Calculations on a surface Ir atom (bonded to 9 Ir, and to Cl of the adsorbate; 0.1 Å above the adsorbate-free surface's top heavy atom; one of 2 alike) beside intact adsorbed TaCl5 on pristine Ir(111) (surface coverage 0.98 nm⁻²) with RPBE ΔSCF on r2SCAN+rVV10 geometries (remark: its lab check passed, but had no case like this) yield a core-level Ir 4f7/2 binding energy (from the Fermi level, calibrated to one measured line) of 60.60 eV and a core-level Ir 4f7/2 binding-energy shift (relative to the substrate's own line) of -0.20 eV.